## single Mo adatom on fcc Co(100)
RPBE results
closest Co separation at the diffusion saddle point (lowest-barrier hop): 2.14 Å
height above the topmost atom of the clean surface at the saddle point of the lowest-barrier hop: 1.50 Å
net Bader charge at the saddle point of the lowest-energy hopping path: 0.37 e
Hirshfeld spin moment (absolute value) of the diffusing adatom at the top of the lowest hopping barrier: 1.52 μB

## a single Cu adatom on Ru(0001) with Co in a quarter of its top layer
DFT-PBEsol results
remark: the added element's arrangement is assumed
nearest-neighbour distance to Co at the preferred adsorption site: 2.35 Å
height h at the preferred adsorption site, above the top atom of the clean surface: 1.81 Å
net Bader charge at the lowest-energy adsorption site: 0.04 e
adatom spin moment magnitude (Hirshfeld) at the preferred adsorption site: 0.01 μB

## a single Ru adatom on two layers of pseudomorphic Co on Cu(100)
DFT-PBEsol results
remark: the added element's arrangement is assumed
nearest-neighbour distance to Co at the preferred adsorption site: 2.37 Å
height h at the preferred adsorption site, above the top atom of the clean surface: 1.60 Å
net Bader charge at the lowest-energy adsorption site: -0.22 e
adatom spin moment magnitude (Hirshfeld) at the preferred adsorption site: 1.70 μB